Simulation summary

a supported cluster of 4 rhodium atoms on bare β-Mo2N(001) (not reacted with the substrate) was studied in PBEsol (remark: the same calculation in r2SCAN+rVV10 missed its lab check), where its energy of the heaped or upright form less the flat-lying form equals 1.08 eV.

Within LDA on r2SCAN+rVV10 geometries, an unsupported 6-cation-layer ZrO2 (101) slab cleaved from the tetragonal P42/nmc phase (both faces clean, 1 O vacancy and 1 substitutional Sr (Zr site, mid-film) per 45 Å² cell, (hkl) in the 3.6 × 3.6 × 5.2 Å setting) (remark: not checked against measurements; the doped film is only metastable) is found to have an E_sol (from rock-salt SrO, releasing m-ZrO2) of 0.223 eV per Sr and a magnitude of the doping-induced change in the vacuum-level step of 0.14 eV.

the reaction H2O* + I* → HI* + OH* on the Co/Si-terminated CoSi(100) surface was studied in r2SCAN+rVV10//rev-vdW-DF2 (remark: not checked against measurements; the energy of spin polarization is rev-vdW-DF2's; the slab's lower magnetic state isn't used), where its ΔE_r (each adsorbed species calculated separately) equals 0.70 eV.

gaseous MoH⁻ (quintet, anion of: molybdenum monohydride) was studied in r2SCAN-D4//ωB97X-D3(BJ) (remark: a ground state's spin is unsure), where its E_el(septet) − E_el(quintet) equals -0.05 eV.